{"compound": "(0001) LaF3 surface", "system": "top La atom (originally bonded to 9 F) carrying 1 PEt3, simulation cell with a 1.33 nm² cross-section parallel to the surface", "method": "r2SCAN+rVV10", "Bader charge of the La atom [e]": 2.35, "total Bader charge of the ligands [e]": 0.12, "outward displacement of the La atom [Å]": 0.07, "length of the La atom's shortest bond to the surface [Å]": 2.42, "number of the La atom's remaining bonds to the surface": 9}
{"compound": "bare h-La2O3(0001) slab", "system": "top La atom (originally bonded to 6 O) carrying 3 tfac (the surface has 3 H on its O atoms; tfac = trifluoroacetylacetonate), simulation cell with a 1.20 nm² cross-section parallel to the surface", "method": "r2SCAN+rVV10", "remark": "crowded by its periodic images", "Bader charge of the La atom [e]": 2.15, "total Bader charge of the ligands [e]": -2.62, "outward displacement of the La atom [Å]": 0.21, "length of the La atom's shortest bond to the surface [Å]": 2.27, "number of the La atom's remaining bonds to the surface": 4}
{"compound": "(10-10) LaCl3 surface", "system": "top La atom (originally bonded to 8 Cl) carrying 2 tfac (the surface has 2 Cl fewer; tfac = trifluoroacetylacetonate), simulation cell with a 1.96 nm² cross-section parallel to the surface", "method": "r2SCAN+rVV10", "Bader charge of the La atom [e]": 2.21, "total Bader charge of the ligands [e]": -1.50, "outward displacement of the La atom [Å]": 0.12, "length of the La atom's shortest bond to the surface [Å]": 2.92, "number of the La atom's remaining bonds to the surface": 6}